{"compound": "amorphous SiO₂ surface with an OH density of 4.1 nm⁻²", "system": "reaction CoCp(CO)2 → Co(C5H5)(CO)* + CO (CoCp(CO)2 = dicarbonyl(cyclopentadienyl)cobalt), at a gas pressure of 10 Pa, in a 1.45 nm² simulation cell", "method": "transition-state theory on optB88-vdW//r²SCAN+rVV10", "remark": "r2SCAN+rVV10 missed its lab check on sticking probabilities; one patch of a glass that a learned potential made; the slab has a lower form; with estimated vibrations", "base-10 logarithm of the unimolecular rate constant from the adsorbed state in s⁻¹ at 250 °C": -8.2}
{"compound": "clean W(110)", "system": "reaction Mo(NtBu)2(NMe2)2 → Mo(NtBu)2(NMe2)* + NMe2* (Mo(NtBu)2(NMe2)2 = bis(tert-butylimido)bis(dimethylamido)molybdenum) at a full inhibitor layer of butanal (bound by butanal → C4H7O* + ½ H2; 4.0 per nm²), at a gas pressure of 10 Pa, in a 1.48 nm² simulation cell", "method": "transition-state theory on rev-vdW-DF2//r²SCAN+rVV10", "remark": "not checked against measurements; a structure isn't fully relaxed; from a constrained structure, not a true saddle; the inhibitors move aside, over an unknown barrier; with estimated vibrations", "base-10 logarithm of the unimolecular rate constant from the adsorbed state in s⁻¹ at 250 °C": -35.4}
{"compound": "amorphous HfO₂ surface with an OH density of 6.7 nm⁻²", "system": "reaction SiMe2(tBu)(NMe2) → SiMe2(tBu)* + NMe2* (with further changes of bonds; SiMe2(tBu)(NMe2) = (tert-butyl)(dimethylamino)dimethylsilane), at a gas pressure of 10 Pa, in a 1.19 nm² simulation cell", "method": "transition-state theory on rev-vdW-DF2//r²SCAN+rVV10", "remark": "this method missed its lab check on sticking probabilities; a lower path may exist; one patch of a glass that a learned potential made; with estimated vibrations", "base-10 logarithm of the unimolecular rate constant from the adsorbed state in s⁻¹ at 250 °C": -8.9}
{"compound": "Al₂O₃ (amorphous, bare surface)", "system": "reaction O-[C4H12NSi]* + MoO2Cl2 → O-MoOCl2(O[C4H12NSi])* at a full inhibitor layer of (dimethylamino)trimethylsilane (bound by SiMe3(NMe2) → SiC4H12N* + CH3*; 0.9 per nm²), at a gas pressure of 10 Pa, in a 1.11 nm² simulation cell", "method": "transition-state theory on optB88-vdW//r²SCAN+rVV10", "remark": "not checked against measurements; an unconfirmed saddle; one patch of a glass that a learned potential made; with estimated vibrations", "base-10 logarithm of the unimolecular rate constant from the adsorbed state in s⁻¹ at 400 °C": -7.7}
{"compound": "clean Ru(0001)", "system": "reaction HfI4 → HfI4* (between the inhibitors) at a full inhibitor layer of butanal (bound by butanal → C4H7O* + ½ H2; 3.8 per nm²), at a gas pressure of 10 Pa, in a 1.57 nm² simulation cell", "method": "transition-state theory on rev-vdW-DF2//r²SCAN+rVV10", "remark": "not checked against measurements; from a constrained structure, not a true saddle; the inhibitors move aside, over an unknown barrier; the top may be a constrained point on the way into the layer; with estimated vibrations", "base-10 logarithm of the unimolecular rate constant from the adsorbed state in s⁻¹ at 250 °C": 8.9}
{"compound": "a-Si₃N₄ surface bearing 4.3 NH₂ groups and 4.3 NH groups per nm²", "system": "reaction N-H* + Ta(NtBu)(NMe2)3 → N-Ta(NHtBu)(NMe2)3* (Ta(NtBu)(NMe2)3 = (tert-butylimido)tris(dimethylamido)tantalum), at a gas pressure of 10 Pa, in a 1.16 nm² simulation cell", "method": "transition-state theory on optB88-vdW//r²SCAN+rVV10", "remark": "r2SCAN+rVV10 missed its lab check on sticking probabilities; crowded by its periodic images; its edge-sharing tetrahedra may be unusually reactive; one patch of a glass that a learned potential made; the slab has a lower form; with estimated vibrations", "base-10 logarithm of the unimolecular rate constant from the adsorbed state in s⁻¹ at 250 °C": 5.5}